First-principles data

r²SCAN gives AgPd7Sb2 in I4/mmm a formation energy per atom of -0.28 eV atom⁻¹.
r2SCAN+rVV10 gives Np3Te4 in I-43d a formation energy per atom of -1.35 eV atom⁻¹.
r2SCAN+U gives LiEuUF8 in I-4 a formation energy per atom of -3.84 eV atom⁻¹.
r2SCAN+U gives FeGd2LiO6 in R-3 a formation energy per atom of -2.69 eV atom⁻¹.
r²SCAN predicts that Zn15Cu2Sr2 in R-3m has a formation energy per atom of -0.17 eV atom⁻¹.
r2SCAN+rVV10 predicts that CeAg2SnBr8 in P2/m has a formation energy per atom of -1.06 eV atom⁻¹.
r²SCAN gives ScHfRhIr in F-43m a formation energy per atom of -1.05 eV atom⁻¹.
r²SCAN predicts that Ga12IrSc4 in Im-3m has a formation energy per atom of -0.56 eV atom⁻¹.
r²SCAN gives Al8Pd6Mg in R-3 a formation energy per atom of -0.78 eV atom⁻¹.
r2SCAN+rVV10 gives C11H12O5S in P-1 a formation energy per atom of -0.38 eV atom⁻¹.
r²SCAN gives PdCo2Zr6 in Immm a formation energy per atom of -0.24 eV atom⁻¹.
r²SCAN gives GdCeAs in I4/mmm a formation energy per atom of -1.17 eV atom⁻¹.
r²SCAN gives Al2MgLa8 in Immm a formation energy per atom of -0.15 eV atom⁻¹.
r²SCAN gives Sr3IrAu in C2/m a formation energy per atom of -0.43 eV atom⁻¹.
r²SCAN predicts that PdY2 in I4/mmm has a formation energy per atom of -0.56 eV atom⁻¹.
r2SCAN+rVV10 predicts that CuCrN4H12O4 in C2/c has a formation energy per atom of -0.74 eV atom⁻¹.
r²SCAN predicts that Ga4Pd4La3 in Immm has a formation energy per atom of -0.86 eV atom⁻¹.
r2SCAN+U gives Cs3UF6 in C2/m a formation energy per atom of -3.33 eV atom⁻¹.
r²SCAN gives ScZr2Au in P4mm a formation energy per atom of -0.36 eV atom⁻¹.
r2SCAN+rVV10 gives PaSr2Tl3S6 in C2/m a formation energy per atom of -1.57 eV atom⁻¹.
r²SCAN predicts that Fe3U2Si5 in Ibam has a formation energy per atom of -0.43 eV atom⁻¹.
r2SCAN+rVV10 predicts that Y8CTe3S3 in R-3m has a formation energy per atom of -1.62 eV atom⁻¹.
r²SCAN gives GaPt9La2 in Cmmm a formation energy per atom of -0.91 eV atom⁻¹.
r²SCAN gives SnPt2Ba in Pnma a formation energy per atom of -0.84 eV atom⁻¹.
r²SCAN gives PdTi2Ge2 in P4/mbm a formation energy per atom of -0.63 eV atom⁻¹.
r²SCAN gives Ga2Ag2Mg2Ba in R-3m a formation energy per atom of -0.29 eV atom⁻¹.
r2SCAN+rVV10 gives NbRb4O4 in I-4 a formation energy per atom of -2.04 eV atom⁻¹.
r²SCAN gives Rh2RuIrSe8 in P2/m a formation energy per atom of -0.42 eV atom⁻¹.
r²SCAN predicts that SnPtPd3 in Pnma has a formation energy per atom of -0.39 eV atom⁻¹.
r²SCAN gives La3NiAu in C2/m a formation energy per atom of -0.47 eV atom⁻¹.
r2SCAN+U+rVV10 predicts that Cs2VI4Br2 in P-1 has a formation energy per atom of -1.15 eV atom⁻¹.
r²SCAN predicts that K2CdSe2O6 in R-3m has a formation energy per atom of -1.41 eV atom⁻¹.